Calculated properties

## CoGa4Sm (space group No. 63)
r2SCAN results
interband ε2 (0.5 eV): 45
interband ε2 (0.75 eV): 52
interband ε2 (1 eV): 40
interband ε2 (1.25 eV): 35
interband ε2 (1.5 eV): 27
interband ε2 (2 eV): 25